ScSbCo2O6 (R3) by PET-OMat-S (machine-learned potential) (remark: not the ground state) → incompressibility 166 GPa
CaMn2Si2N (I4/mmm) by MACE-MPA-0 (machine-learned potential) (remark: not the ground state) → incompressibility 138 GPa
MoNb2 (No. 63) by MACE-MPA-0 (machine-learned potential) → incompressibility 219 GPa
C4NbSiTi2 (No. 156) by HSE06 hybrid DFT → incompressibility 195 GPa
CdLi2Rb2Se4Zn (No. 21) by MACE-MPA-0+D3(BJ) (machine-learned potential) → incompressibility 25 GPa
PbMg2CdTeSSe2 (P1) by DFT (PBEsol) → incompressibility 32 GPa
AsBiSr2Zn (No. 11) by DFT (PBEsol) → incompressibility 31 GPa
LiNOPb (No. 160) by DFT (PBEsol) → incompressibility 69 GPa
Cl6Na2PbSn (No. 146) by PET-OMAD-S (machine-learned potential) → incompressibility 20 GPa
AgI5Na4 (No. 71) by DFT (PBEsol) → incompressibility 21 GPa
BNbNi (No. 189) by DFT (PBEsol) → incompressibility 273 GPa
LuInSe2 (R-3m) by DFT (PBEsol) → incompressibility 44 GPa
AgCaGaSr (No. 216) by DFT (PBEsol) → incompressibility 38 GPa
CuNb (No. 63) by MACE-MPA-0 (machine-learned potential) → incompressibility 157 GPa
MgNScZr2 (No. 123) by HSE06 hybrid DFT → incompressibility 124 GPa
Ca3In2Ga (Cmmm) by DFT (PBEsol) → incompressibility 39 GPa
Ag2GeHgSe2Te2 (No. 5) by MACE-MPA-0 (machine-learned potential) → incompressibility 35 GPa
In2TiZn (No. 123) by DFT (PBEsol) (remark: doubtful: differences from other cells or methods may come from unequal k-meshes, smearings or other settings) → incompressibility 96 GPa
Zr4C5 (I4/m) by DFT (PBEsol) → incompressibility 175 GPa
Hf3InTi2 (No. 65) by DFT (PBEsol) → incompressibility 111 GPa
IrRbSe2 (No. 160) by DFT (PBEsol) → incompressibility 62 GPa
C8Ge3Si5 (No. 156) by PET-MAD-S 1.6 (machine-learned potential) → incompressibility 199 GPa
AsN6Sb (No. 146) by DFT (PBEsol) → incompressibility 107 GPa
CN2Nb6 (No. 162) by HSE06 hybrid DFT → incompressibility 280 GPa
Au2Cs3P2Rb (No. 6) by SevenNet-l3i5 (machine-learned potential) → incompressibility 13 GPa
CGe3 (No. 44) by DFT-LDA → incompressibility 96 GPa
BaCaO8Sn3 (No. 8) by DFT (PBEsol) → incompressibility 104 GPa
Au4HfZn (No. 65) by PET-MAD-S 1.6 (machine-learned potential) → incompressibility 128 GPa
tellurium dioxide (No. 19) by r2SCAN meta-GGA → incompressibility 28 GPa [expt.: TeO2 (P41212): bulk modulus = 46 GPa]
Mo3Se12W (No. 2) by DFT (PBEsol) → incompressibility 62 GPa
chromium diphosphide (No. 187) by PET-OMat-S+D3(BJ) (machine-learned potential) → incompressibility 136 GPa
BiIn2Sb (No. 115) by PET-OMAD-S (machine-learned potential) → incompressibility 36 GPa